First-principles data

formula; system; theory; remark; result
SiMe3Cl adsorbed on amorphous SiO2 with 4.1 F per nm²; 0.69 intact molecules per nm²; RPBE-D3//r²SCAN+rVV10; "not checked against measurements; one small patch, and a learned potential made the glass; the surface is metastable, as it has a lower form"; E_ad (negative values indicate attraction to the surface) -0.51 eV
NO adsorbed on amorphous Al2O3 with 7.2 F per nm²; coverage 0.90 per nm², intact; rev-vdW-DF2//r²SCAN+rVV10; "not checked against measurements; one small patch, and a learned potential made the glass; the surface is metastable, as it has a lower form"; E_ad (negative values indicate attraction to the surface) -0.48 eV
BCl₃ on a-Si₃N₄ with 4.3 NH₂ and 4.3 NH per nm²; 0.86 intact molecules per nm²; HSE06-D3//r²SCAN+rVV10; "not checked against measurements; one small patch, and a learned potential made the glass; the surface is metastable, as it has a lower form"; E_ad (negative values indicate attraction to the surface) -1.96 eV
acetic acid adsorbed on Si(100)-(2×1), with one Cl on each dimer atom; coverage 0.85 per nm², intact; RPA+rSE@PBEsol//r²SCAN+rVV10; not checked against measurements; E_ad (negative values indicate attraction to the surface) -0.36 eV
AlH3(N(CH3)3) adsorbed on Ru(0001) precovered with 13.8 Al per nm²; supercell area of 1.02 nm²; optB88-vdW//rev-vdW-DF2; "the same calculation in rev-vdW-DF2 missed its lab check on clean surfaces; an adsorbed state may be short-lived"; adsorption energy, with more negative values meaning stronger binding -0.89 eV
AlF adsorbed on Al/Ir-terminated IrAl(110); -; optB88-vdW//rev-vdW-DF2; the same calculation in rev-vdW-DF2 missed its lab check; "adsorption energy, with more negative values meaning stronger binding -3.09 eV; ΔE_f (vs. Al(s), HF(g), H₂(g)) -3.25 eV"
MoF₆/hydroxylated m-HfO₂(1̄11), OH density 2.3 nm⁻² terminal and 2.3 nm⁻² bridging; 0.76 intact molecules per nm²; r²SCAN+rVV10; "not checked against measurements; partly dissociated, with a bond stretched by over 18%"; E_ad (negative values indicate attraction to the surface) -2.80 eV
N₂ adsorbed on B-precovered Mo(110) with 23.2 B atoms per nm²; supercell area of 1.12 nm²; RPBE//rev-vdW-DF2; the same calculation in rev-vdW-DF2 missed its lab check on clean surfaces; "adsorption energy, with more negative values meaning stronger binding 0.67 eV; change in adsorbate binding energy from the clean surface (positive = weakened, negative = strengthened) 1.45 eV"
C2H2 adsorbed on hydroxylated anatase TiO2(001), with 4.7 terminal OH per nm²; coverage 0.78 per nm², intact; RPBE-D3//r²SCAN+rVV10; "not checked against measurements; the real surface's reconstruction is left out"; E_ad (negative values indicate attraction to the surface) -0.34 eV